Simulation summary

According to HSE06-D3(BJ)//r²SCAN+rVV10, the reaction MoO2Cl2 → MoO2Cl* + Cl* at a full inhibitor layer of trimethoxy(propyl)silane (bound by Si(nPr)(OMe)3 + H* → SiC5H13O2* + CH4O; 2.5 per nm²) on a-HfO2 slab with 6.7 surface OH per nm² (1.19 nm² surface unit cell) (remark: not checked against measurements; in the adsorbed product the ligand only bridges to the surface; one patch of a glass that a learned potential made) has a ΔE_rxn (separated reactants → adsorbed products) of -1.39 eV.